Relaxed structures from a DFT study of Bi on As's site at the perfect screw dislocation in GaAs (F-43m)

They can include metastable forms and reference structures, such as a clean host or a free molecule. Learned potentials proposed many of the starting structures, and made any amorphous part.

The defect in the dipole's cell (As287BiGa288, charge -2), relaxed in r2SCAN:
576
Lattice="21.2493 -19.6576 2.0034 20.655 19.6576 -2.0062 0 0 16.0337" pbc="T T T"
Ga 30.107 10.24 -0.956
Ga 13.844 6.888 -0.677
As 13.848 9.337 -0.744
As 27.77 9.493 -0.739
As 25.463 6.188 -0.558
Ga 16.161 10.175 -0.595
Ga 23.13 10.259 -0.562
As 16.16 12.627 -0.554
Ga 25.432 13.563 -0.584
As 18.516 6.119 -0.504
Ga 20.827 6.961 -0.486
As 20.817 9.416 -0.525
As 23.12 12.717 -0.499
Ga 18.467 13.473 -0.466
Ga 18.544 3.667 -0.362
As 18.443 15.924 -0.313
Ga 20.738 16.782 -0.284
Ga 40.745 0.397 0.046
As 20.664 19.231 -0.004
Ga 5.793 0.487 0.12
Ga 29.908 0.6 0.248
Ga 14.121 -2.954 0.381
Ga 28 -2.827 0.435
As 5.689 2.926 0.389
Ga 35.967 3.593 0.464
Ga 8.004 3.703 0.619
As 11.852 -3.879 0.696
As 33.662 2.726 0.651
As 8.011 6.167 0.729
As 30.408 -6.96 0.815
Ga 11.811 -6.295 0.78
Ga 31.288 6.949 0.926
As 10.339 9.406 0.973
As 31.291 9.411 0.995
As 9.46 -6.962 1.129
Ga 10.332 6.949 1.057
Ga 32.741 -6.219 1.165
As 32.753 -3.782 1.189
As 28.938 6.258 1.22
Ga 12.671 10.182 1.213
As 12.727 2.785 1.327
Ga 28.969 3.829 1.301
Ga 26.615 10.292 1.308
As 15.023 6.084 1.371
As 17.33 9.374 1.427
As 24.299 9.456 1.428
As 26.616 12.752 1.375
Ga 14.981 13.453 1.434
Ga 7.043 -2.764 1.534
Ga 15.033 3.63 1.517
As 21.994 6.154 1.528
Ga 17.337 6.92 1.475
Ga 24.307 6.997 1.455
Ga 19.642 10.215 1.478
As 19.632 12.669 1.532
Ga 21.938 13.514 1.529
As 4.743 -3.635 1.593
Ga 35.041 -2.942 1.582
As 26.671 2.897 1.567
As 10.71 -0.566 1.66
As 19.712 2.848 1.679
Ga 22.018 3.697 1.667
As 21.904 15.966 1.689
Ga 12.942 0.371 1.915
Ga 26.609 0.419 1.877
As 17.493 -0.456 2.021
As 34.902 -0.513 1.989
As 24.329 -0.398 1.965
Ga 37.208 0.344 2.035
Ga 2.282 0.44 2.019
Ga 19.785 0.4 1.969
As 6.962 -0.329 2.101
As 20.008 -16.81 2.314
Ga 22.306 -15.954 2.319
As 22.197 -3.693 2.275
Ga 17.568 -2.907 2.27
Ga 24.504 -2.838 2.309
As 19.921 -6.991 2.438
Ga 22.232 -6.145 2.437
As 15.267 -3.753 2.402
As 37.155 2.793 2.418
Ga 4.533 3.736 2.411
As 22.283 -13.5 2.451
Ga 17.619 -12.752 2.505
Ga 24.593 -12.661 2.518
As 24.591 -10.206 2.542
Ga 19.93 -9.448 2.493
Ga 15.278 -6.207 2.542
As 29.262 -3.638 2.531
As 15.306 -13.592 2.611
As 17.618 -10.29 2.55
As 26.906 -6.911 2.585
Ga 10.611 -2.91 2.616
Ga 26.904 -9.359 2.667
Ga 29.234 -6.086 2.749
Ga 30.089 0.604 2.713
As 9.177 3.016 2.72
Ga 12.965 -9.479 2.772
As 12.968 -7.027 2.78
Ga 32.468 3.628 2.794
As 32.476 6.099 2.86
Ga 31.595 -2.842 3.107
Ga 9.078 0.613 3.07
As 11.526 6.111 3.13
Ga 30.114 10.243 3.053
As 33.919 -7.031 3.209
Ga 8.29 -6.096 3.199
Ga 11.525 3.646 3.225
As 30.129 2.99 3.252
Ga 13.847 6.915 3.331
Ga 27.79 7.005 3.284
As 13.841 9.37 3.26
As 27.784 9.465 3.278
As 8.316 -3.625 3.37
As 25.473 6.18 3.448
Ga 16.158 10.191 3.413
Ga 23.124 10.253 3.447
Ga 25.425 13.558 3.416
As 18.507 6.109 3.502
Ga 20.82 6.955 3.52
As 20.812 9.411 3.481
As 16.15 12.644 3.452
As 23.116 12.71 3.506
Ga 18.459 13.483 3.542
As 36.215 -3.758 3.587
As 16.218 2.807 3.581
Ga 18.531 3.654 3.646
Ga 25.507 3.719 3.56
Ga 38.51 -2.911 3.707
Ga 3.545 -2.829 3.655
As 23.193 2.884 3.684
As 18.43 15.936 3.694
Ga 20.727 16.789 3.726
As 27.945 -0.306 3.829
As 38.439 -0.462 3.988
As 3.394 -0.391 3.999
As 20.957 -0.426 3.988
Ga 16.255 0.369 3.962
Ga 23.242 0.431 3.958
Ga 40.728 0.395 4.026
As 20.648 19.238 4.003
As 31.499 -0.684 4.117
As 13.928 -0.484 4.066
Ga 33.719 0.254 4.113
Ga 5.657 0.445 4.08
As 23.48 -16.769 4.299
Ga 18.806 -16.012 4.349
As 18.735 -3.731 4.286
Ga 21.036 -2.876 4.25
Ga 18.759 -6.184 4.437
As 25.723 -3.626 4.362
Ga 14.076 -2.928 4.388
Ga 28.045 -2.735 4.395
As 5.712 2.912 4.397
As 18.794 -13.551 4.488
As 25.764 -13.468 4.528
Ga 21.105 -12.701 4.464
As 21.104 -10.243 4.499
Ga 23.419 -9.396 4.529
As 16.451 -7.025 4.531
As 23.416 -6.939 4.464
Ga 25.735 -6.083 4.545
Ga 35.937 3.591 4.489
Ga 16.453 -9.481 4.572
Ga 14.14 -12.77 4.663
Ga 28.078 -12.641 4.694
As 14.144 -10.314 4.725
As 28.082 -10.19 4.694
As 11.743 -3.662 4.682
As 33.641 2.721 4.686
Ga 7.999 3.841 4.677
As 30.421 -6.941 4.823
Ga 11.758 -6.149 4.781
As 7.991 6.262 4.75
Ga 30.409 -9.393 4.92
Ga 31.287 6.924 4.934
As 10.344 9.423 4.977
As 31.288 9.393 5
As 9.451 -6.947 5.145
Ga 10.337 6.968 5.06
Ga 32.762 -6.198 5.187
As 32.757 -3.781 5.197
As 28.963 6.15 5.243
Ga 12.672 10.197 5.233
Ga 26.605 10.296 5.3
As 12.72 2.735 5.364
Ga 28.984 3.67 5.37
As 15.016 6.069 5.374
As 17.329 9.372 5.429
As 24.296 9.447 5.432
As 26.6 12.748 5.38
Ga 7.06 -2.805 5.508
Ga 15.029 3.607 5.532
As 21.99 6.153 5.53
Ga 17.332 6.914 5.482
Ga 24.304 6.986 5.458
Ga 19.642 10.216 5.484
As 19.634 12.672 5.535
Ga 14.985 13.457 5.454
Ga 21.943 13.52 5.534
As 4.747 -3.648 5.592
Ga 35.034 -2.93 5.6
As 26.653 2.912 5.583
Ga 9.041 0.561 5.674
As 19.713 2.847 5.679
Ga 22.021 3.698 5.663
As 21.915 15.976 5.689
Ga 26.771 0.462 5.822
Ga 19.771 0.396 5.932
As 17.49 -0.466 5.96
As 35.024 -0.501 6.037
As 6.835 -0.384 6.03
As 24.445 -0.38 5.971
Ga 37.282 0.343 6.041
Ga 12.845 0.33 6.129
Ga 2.281 0.442 6.056
As 19.998 -16.813 6.315
Ga 22.299 -15.961 6.32
As 22.212 -3.684 6.285
Ga 17.559 -2.913 6.261
Ga 24.522 -2.826 6.307
Ga 22.238 -6.139 6.444
As 15.259 -3.764 6.382
As 37.172 2.794 6.42
Ga 4.53 3.735 6.39
As 22.285 -13.504 6.456
Ga 17.612 -12.751 6.517
Ga 24.597 -12.657 6.525
As 24.595 -10.202 6.548
Ga 19.93 -9.444 6.504
As 19.925 -6.987 6.451
Ga 15.274 -6.218 6.536
As 29.266 -3.602 6.543
As 15.301 -13.594 6.632
As 17.617 -10.288 6.563
As 26.917 -6.909 6.588
Ga 12.958 -9.488 6.745
Ga 26.915 -9.366 6.668
As 12.958 -7.03 6.726
As 9.171 2.875 6.651
Ga 29.243 -6.059 6.751
Ga 10.608 -3.013 6.827
Ga 32.42 3.581 6.827
As 32.457 6.071 6.878
Ga 31.597 -2.823 7.129
As 10.693 -0.587 7.083
As 11.511 6.106 7.13
Ga 30.108 10.234 7.055
As 33.922 -7.016 7.235
Ga 8.268 -6.105 7.216
As 31.697 -0.409 7.153
Ga 11.481 3.646 7.199
Ga 27.775 7.03 7.241
Ga 13.843 6.894 7.333
As 13.847 9.345 7.258
As 27.773 9.478 7.262
As 8.272 -3.647 7.407
As 30.104 2.836 7.373
Ga 16.161 10.178 7.419
Ga 25.431 13.564 7.428
As 18.516 6.119 7.509
As 25.47 6.178 7.452
Ga 20.827 6.961 7.527
As 20.817 9.416 7.488
Ga 23.13 10.259 7.451
As 16.16 12.631 7.457
As 23.119 12.717 7.514
Ga 18.466 13.476 7.55
As 36.217 -3.752 7.604
As 16.243 2.811 7.593
Ga 18.543 3.667 7.65
Ga 25.496 3.717 7.594
Ga 38.512 -2.908 7.727
Ga 3.56 -2.82 7.656
As 23.18 2.886 7.687
As 18.445 15.929 7.698
Ga 20.74 16.786 7.73
As 27.785 -0.397 7.946
Ga 23.214 0.431 7.912
As 38.46 -0.459 8.013
As 3.488 -0.377 8.012
As 20.918 -0.423 7.973
Ga 16.423 0.376 7.96
Ga 40.733 0.399 8.042
As 20.662 19.235 7.997
As 14.182 -0.506 8.051
Ga 33.753 0.282 8.135
Ga 5.789 0.488 8.133
Ga 21.025 -2.872 8.249
As 23.475 -16.765 8.306
As 18.721 -3.724 8.29
Ga 18.811 -16.005 8.355
Ga 18.749 -6.18 8.443
As 25.69 -3.662 8.376
Ga 14.12 -2.955 8.396
Ga 28.005 -2.815 8.427
As 5.688 2.927 8.403
As 18.801 -13.547 8.493
As 25.767 -13.468 8.537
Ga 21.109 -12.703 8.467
As 21.105 -10.247 8.505
Ga 23.418 -9.404 8.536
As 16.438 -7.019 8.539
As 23.408 -6.952 8.472
Ga 25.724 -6.112 8.55
Ga 29.982 0.516 8.496
Ga 35.972 3.613 8.486
Ga 16.441 -9.479 8.58
Ga 8.003 3.702 8.634
Ga 14.118 -12.764 8.674
Ga 28.074 -12.622 8.735
As 14.121 -10.293 8.733
As 28.082 -10.174 8.719
As 11.851 -3.881 8.711
As 33.681 2.749 8.697
As 8.011 6.167 8.743
As 30.42 -6.933 8.829
Ga 11.81 -6.296 8.794
Ga 30.416 -9.391 8.93
Ga 31.29 6.952 8.934
As 10.341 9.404 8.985
As 31.292 9.415 9.01
As 9.459 -6.966 9.143
Ga 10.333 6.947 9.071
Ga 32.745 -6.152 9.193
As 32.74 -3.695 9.229
As 28.93 6.294 9.234
Ga 12.677 10.171 9.221
As 12.727 2.784 9.341
Ga 28.952 3.875 9.298
Ga 26.616 10.29 9.31
As 15.024 6.082 9.38
As 17.332 9.372 9.439
As 24.299 9.454 9.439
As 26.616 12.751 9.384
Ga 7.041 -2.764 9.549
Ga 15.034 3.628 9.529
As 21.994 6.153 9.539
Ga 17.338 6.918 9.489
Ga 24.309 6.995 9.463
Ga 19.644 10.213 9.493
As 19.634 12.668 9.545
Ga 14.993 13.437 9.456
Ga 21.94 13.514 9.543
As 4.742 -3.634 9.606
Ga 35.051 -2.933 9.625
As 26.667 2.906 9.594
As 10.71 -0.566 9.676
As 19.71 2.848 9.691
Ga 22.016 3.695 9.675
As 21.907 15.967 9.703
Ga 12.943 0.37 9.93
Ga 26.558 0.423 9.861
As 17.493 -0.456 10.03
As 35.049 -0.486 10.038
As 24.293 -0.402 9.976
Ga 2.281 0.441 10.028
Ga 19.785 0.4 9.97
As 6.959 -0.329 10.115
Ga 37.318 0.377 10.061
As 20.008 -16.808 10.32
Ga 22.306 -15.954 10.33
As 22.192 -3.695 10.29
Ga 17.568 -2.907 10.282
Ga 24.496 -2.839 10.317
As 15.267 -3.753 10.417
As 37.192 2.823 10.429
Ga 4.532 3.734 10.426
As 22.283 -13.5 10.464
Ga 17.624 -12.742 10.521
Ga 24.593 -12.662 10.532
Ga 19.932 -9.444 10.509
As 19.921 -6.989 10.454
Ga 22.232 -6.146 10.451
As 15.314 -13.576 10.63
As 17.62 -10.283 10.566
As 24.59 -10.207 10.557
As 26.9 -6.916 10.604
Ga 15.278 -6.206 10.556
As 29.238 -3.654 10.572
Ga 10.611 -2.911 10.631
Ga 26.903 -9.364 10.684
As 9.175 3.014 10.735
Ga 12.965 -9.476 10.785
As 12.968 -7.025 10.795
Ga 29.23 -6.108 10.769
Ga 32.494 3.652 10.791
Ga 29.747 0.806 10.936
As 32.475 6.121 10.881
Ga 9.075 0.611 11.085
As 11.526 6.106 11.145
Ga 30.113 10.251 11.066
As 33.933 -7.044 11.21
Ga 8.29 -6.096 11.211
Ga 11.524 3.642 11.24
Ga 31.569 -3.026 11.257
As 30.103 3.157 11.308
Ga 13.851 6.903 11.344
Ga 27.773 7.036 11.294
As 13.848 9.354 11.269
As 27.778 9.488 11.292
As 8.315 -3.625 11.384
Ga 16.163 10.179 11.429
Ga 25.428 13.555 11.43
As 18.508 6.108 11.518
As 25.466 6.188 11.464
Ga 20.821 6.953 11.535
As 20.813 9.409 11.496
Ga 23.126 10.252 11.46
As 16.161 12.63 11.469
As 23.117 12.709 11.521
As 36.241 -3.77 11.603
As 16.218 2.808 11.596
Ga 25.49 3.728 11.578
Ga 18.468 13.476 11.559
Ga 38.534 -2.909 11.728
Ga 3.547 -2.829 11.671
As 23.18 2.889 11.699
Ga 18.531 3.653 11.661
As 18.445 15.93 11.712
Ga 20.739 16.788 11.744
As 27.773 -0.33 11.901
As 38.5 -0.459 12.018
As 3.389 -0.391 12.014
As 20.934 -0.427 12
Ga 16.259 0.37 11.976
Ga 23.207 0.438 11.966
As 20.663 19.236 12.037
As 13.931 -0.483 12.082
Ga 5.654 0.443 12.095
Ga 34.08 0.431 12.132
Ga 40.775 0.4 12.051
As 23.48 -16.768 12.311
As 18.731 -3.729 12.301
Ga 21.031 -2.876 12.265
Bi 31.612 -0.501 12.296
Ga 18.836 -15.994 12.362
As 25.692 -3.634 12.385
Ga 14.077 -2.927 12.403
Ga 28.008 -2.77 12.43
As 5.709 2.91 12.414
As 18.809 -13.536 12.502
As 25.762 -13.472 12.543
Ga 21.116 -12.694 12.479
As 21.107 -10.237 12.515
Ga 23.421 -9.396 12.545
As 16.451 -7.02 12.546
As 23.411 -6.94 12.482
Ga 18.759 -6.182 12.452
Ga 36.017 3.662 12.499
Ga 16.457 -9.474 12.587
Ga 25.727 -6.093 12.564
Ga 14.145 -12.755 12.676
Ga 28.076 -12.65 12.71
As 14.146 -10.302 12.741
As 28.079 -10.201 12.711
As 11.744 -3.66 12.697
As 33.723 2.829 12.695
Ga 7.997 3.835 12.694
As 30.419 -6.969 12.843
Ga 11.759 -6.145 12.796
As 7.988 6.254 12.768
Ga 30.409 -9.419 12.938
Ga 31.281 6.948 12.947
As 10.345 9.406 12.997
As 31.287 9.411 13.018
Ga 10.336 6.954 13.077
As 9.451 -6.941 13.161
Ga 32.78 -6.304 13.212
As 32.804 -3.893 13.252
As 28.939 6.227 13.273
Ga 12.683 10.151 13.252
Ga 26.603 10.301 13.324
As 12.72 2.734 13.382
Ga 28.931 3.777 13.391
As 15.017 6.067 13.394
As 17.331 9.367 13.449
As 26.6 12.752 13.399
Ga 7.061 -2.805 13.524
As 21.988 6.154 13.549
Ga 17.334 6.91 13.5
Ga 24.301 6.992 13.477
As 24.294 9.45 13.451
Ga 19.644 10.212 13.502
Ga 14.994 13.436 13.469
As 4.748 -3.65 13.608
Ga 35.074 -2.963 13.611
As 26.63 2.931 13.605
Ga 15.031 3.605 13.55
As 19.638 12.668 13.554
Ga 21.947 13.517 13.552
Ga 9.039 0.559 13.69
As 19.709 2.848 13.698
Ga 22.015 3.699 13.685
As 21.919 15.973 13.71
Ga 26.653 0.479 13.879
As 17.487 -0.464 13.98
As 6.832 -0.385 14.047
As 24.367 -0.381 13.996
Ga 19.767 0.398 13.954
As 35.156 -0.518 14.051
Ga 12.848 0.33 14.146
Ga 2.291 0.44 14.081
Ga 37.394 0.363 14.084
As 20.016 -16.808 14.331
Ga 22.312 -15.958 14.338
As 22.199 -3.684 14.304
Ga 17.558 -2.911 14.28
Ga 24.503 -2.824 14.334
As 15.259 -3.761 14.399
As 37.2 2.806 14.436
Ga 4.53 3.732 14.41
As 22.29 -13.502 14.473
Ga 17.641 -12.722 14.532
Ga 24.599 -12.66 14.542
Ga 19.94 -9.434 14.521
As 19.926 -6.98 14.468
Ga 22.237 -6.138 14.464
As 15.331 -13.542 14.646
As 17.628 -10.267 14.58
As 24.591 -10.207 14.565
As 26.903 -6.926 14.607
Ga 15.276 -6.214 14.553
As 29.228 -3.653 14.57
Ga 26.91 -9.381 14.686
As 12.959 -7.023 14.744
As 9.17 2.873 14.669
Ga 12.96 -9.479 14.762
Ga 29.231 -6.11 14.771
Ga 10.609 -3.012 14.845
Ga 32.443 3.63 14.83
As 32.46 6.103 14.888
As 10.694 -0.587 15.1
As 31.651 -0.605 15.091
Ga 8.269 -6.103 15.234
Ga 31.579 -3.04 15.159
Ga 11.48 3.643 15.218
As 11.51 6.103 15.151
As 33.941 -7.073 15.259
As 30.109 2.9 15.317
Ga 27.763 7.051 15.289
As 8.272 -3.646 15.424
As 36.233 -3.772 15.621
As 16.243 2.812 15.614
Ga 25.485 3.728 15.621
Ga 38.525 -2.916 15.741
Ga 3.563 -2.823 15.675
As 23.173 2.888 15.711
As 27.732 -0.411 15.924
As 3.493 -0.38 16.036
As 20.906 -0.422 16.003
Ga 33.8 0.295 15.991
Ga 16.424 0.377 15.983
Ga 23.196 0.435 15.961
As 14.183 -0.504 16.071
As 38.477 -0.472 16.071
As 23.477 -16.766 16.328
As 18.719 -3.723 16.309
Ga 21.022 -2.871 16.274
Ga 18.838 -15.996 16.375
As 25.682 -3.661 16.39
As 18.81 -13.54 16.511
Ga 21.117 -12.698 16.487
As 21.107 -10.244 16.523
As 23.407 -6.951 16.49
Ga 18.75 -6.178 16.463
As 25.764 -13.471 16.556
Ga 16.446 -9.473 16.599
Ga 23.419 -9.403 16.555
As 16.438 -7.015 16.558
Ga 25.722 -6.111 16.571
Ga 14.13 -12.749 16.691
As 28.076 -10.184 16.737
Ga 28.071 -12.629 16.754
As 14.124 -10.283 16.75
Ga 30.411 -9.412 16.948
